## GeS<sub>2</sub> (space group Fdd2, orthorhombic), Ir<sub>Ge</sub> (site 1 of 2), dopant: Ir, 8.33%
HLE16 results
calculated widest gap near the Fermi level: 0.652 eV
calculated gap between filled and empty levels: 0.652 eV
expt.: undoped GeS2 (amorphous): optical gap 3.07 eV (298 K, Tauc gap)

## Rb<sub>2</sub>LiVS<sub>4</sub>(010) surface (space group Fddd, orthorhombic), d<sub>slab</sub> = 9.8 Å
r2SCAN results
surface energy: 0.27 J/m2

## rhombohedral MnC2O6 (space group R-3), 2D sheet, 2 layers
HISS results
ionization potential: 9.80 eV

## VRh<sub>2</sub>, (100) slab, approximately 10 Å thick, with Pt on the outermost Rh sites
HSE06 results
calculated band gap: 0.00 eV

## LiMgPdSn-type MnFeCoSi
r2SCAN results
calculated band gap: 0.00 eV

## Sb<sub>2</sub>Se<sub>2</sub>Te (space group R3m, rhombohedral), Ir<sub>Sb</sub> (next to 6 Se), 1/14 substitution
optB88-vdW results
substitution energy: 0.73 eV

## Pt2GeSn (space group Pmmn), (001) surface, 13.7 Å film
r2SCAN results
calculated band gap: 0.00 eV

## CsHg<sub>2</sub>GaSe<sub>4</sub>, (001) slab, thickness ≈ 9 Å, indices referred to the ordered cell, Cu substituted for the outermost Hg
HISS results
magnetic moment: 0.12 μB/atom

## V<sub>3</sub>P(110) surface (space group I-4, tetragonal), d<sub>slab</sub> = 13.1 Å
optB88-vdW results
calculated band gap: 0.00 eV

## KMnF<sub>3</sub>(100) surface (space group P2<sub>1</sub>/m, monoclinic), d<sub>slab</sub> = 8.8 Å
HSE06 results
remark: not the ground state
electron affinity: 1.83 eV

## ScCu<sub>9</sub>Ga<sub>2</sub> (space group C2/m, monoclinic)
r2SCAN results
lattice constant a: 8.403 Å
lattice constant b: 4.852 Å
lattice constant c: 8.310 Å

## Zr3Ni2Si4 (space group C2/m), (110) surface, 10.8 Å film
PBEsol results
work function: 3.76 eV

## Y<sub>2</sub>Pd<sub>4</sub>GaGe<sub>3</sub> (space group C222, orthorhombic)
HSE06 results
density of states within about 0.4 eV of the Fermi level: 0.389 states/eV per atom

## ZrS<sub>2</sub>, nanosheet
optB86b-vdW results
electron affinity: 5.36 eV

## Sc<sub>2</sub>Pd<sub>3</sub>Sn<sub>2</sub>(11-20) surface (space group R3m, rhombohedral), d<sub>slab</sub> = 4.5 Å
r²SCAN+SOC results
density of states within about 0.2 eV of the Fermi level: 0.552 states/eV per atom

## V<sub>2</sub>MoSi (space group P4<sub>2</sub>/mmc, tetragonal), Cr<sub>V</sub>, 1/16 substitution
PBEsol results
remark: doubtful: the average over energy may be far from the value at the Fermi level itself, and can even change the other way
density of states within about 0.4 eV of the Fermi level: 0.709 states/eV per atom